formula & space group & system & method & remark & result & measured \\
\hline
slab model of the tetragonal Hf₀.₅Zr₀.₅O₂ (100) surface (P42/nmc, free-standing, 8 cation layers) & - & orientation given in the axes of a 3.6 × 3.6 × 5.2 Å cell, Hf planes alternating with Zr planes, 1 HCl per surface, in-plane cell area 37 Å² & LDA on r²SCAN+rVV10 geometries & not checked against measurements & specific surface energy (mean of both faces, relative to the crystal and free HCl at 0 K) 0.6 J m-2; formation energy relative to monoclinic P21/c bulk and gas-phase HCl at 0 K 249.4 meV per cation; parent-crystal ΔE vs. bulk monoclinic (P21/c) 84.5 meV per cation & - \\
nickel (Ni) & Fm-3m, no. 225 & (701) surface, vicinal to (100), no surface reconstruction & r²SCAN+rVV10 on rescaled PBEsol geometries & not checked against measurements & specific surface energy 3.0 J m-2 & Ni (Fm-3m): mean surface energy = 2.385 J/m² (high temperature, printed temperature unit doubtful) \\
slab model of the tetragonal ZrO₂ (110) surface (P42/nmc, free-standing, 6 cation layers) & - & top and bottom surfaces each with 2 additional O bonded as peroxide per 26 Å² in-plane cell, indices in the 3.6 × 3.6 × 5.2 Å basis & one-shot HSE06 on r²SCAN+rVV10 orbitals and geometries & not checked against measurements; it may have no barrier to the lower form; only metastable & specific surface energy (mean of both faces, relative to the crystal and free O2 at 0 K) 2.0 J m-2; formation energy relative to monoclinic P21/c bulk and gas-phase O₂ at 0 K 647.3 meV per cation & - \\